First-principles data

Compound  Method  Lattice constant a [Å]  observed
Heusler Co$_{2}$MnSn  r2SCAN+D4  5.933  a = 5.984 Å (L2_1 Heusler)